{"compound": "a-InGaZnO4 (cooling rate 270 K/ps)", "system": "Ga atom (bonded to 4 O at 1.79 to 1.86 Å), sample 1, generated by quenching, no defect introduced", "method": "HSE06 on r²SCAN geometries", "remark": "such values missed their lab check; a learned potential made the glass", "quadrupole coupling C_Q of ⁷¹Ga [MHz]": 18.8}